We ran rev-vdW-DF2 on cyclic CCHCHCHCHCH adsorbed on the Mo(111) surface and found that its net atoms-in-molecules (AIM) charge of the adsorbate is -1.55 e, its ΔΦ (after minus before adsorption) at one adsorbate per 1.2 nm² is -0.36 eV and its top harmonic vibrational frequency of the adsorbed species is 3071 1/cm.

When CH3C(C)C(C)CH3 adsorbed on Ru(0001) is calculated with rev-vdW-DF2, the net atoms-in-molecules (AIM) charge of the adsorbate is -0.92 e, the ΔΦ (after minus before adsorption) at one adsorbate per 1.02 nm² is -0.65 eV and the top harmonic vibrational frequency of the adsorbed species is 3026 1/cm.

We ran rev-vdW-DF2 on CO2 adsorbed on Ir(111) precovered with 3.9 CH per nm² (1.03 nm² cell) and found that its net atoms-in-molecules (AIM) charge of the adsorbate is -0.03 e, its adsorption-induced work function change is 0.01 eV and its top harmonic vibrational frequency of the adsorbed species is 2329 1/cm.

We ran r²SCAN+rVV10 on acetylacetone (enol) adsorbed on Ge(100)-(2×1), with one OH and one H on each dimer, and every OH on the same side of the row (coverage 0.78 per nm², intact) and found that its net QTAIM charge of the adsorbate is 0.01 e and its ΔE_vac on adsorption is -0.55 eV.